First-principles data

orthorhombic Zn₂Mg₆Se₅STe₂ (Fmm2, no. 42) by DFT (r2SCAN) => ΔE_mix vs. Pmm2 Mg₃ZnSe₃Te and Pmm2 Mg₃ZnS₃Te -0.436 meV atom⁻¹